DFT results

Formula	Space group	Theory	Enthalpy of mixing ΔH_mix from the P4/mmm end members Ta2NbAu and Hf2NbAu [meV/atom]
intermetallic HfTa3Nb2Au2	I4mm, #107	RPA@r2SCAN	-1.838